Calculated properties

crystal; space group; case; method; remark; result
Au2Zn3; P-3m1; (0001) surface, 10.6 Å film; r²SCAN; doubtful; near-Fermi-level density of states (DOS, window half-width ≈ 0.2 eV) 0.298 states/eV per atom
tetragonal KFeO2 (potassium ferrite); I-42d; Ag-for-K substitution (Ag_K), 1 out of 8; vdW-DF-cx; -; "net spin magnetization integrated over the cell 0.000 μ_B; highest spin moment of any atom 3.551 μ_B"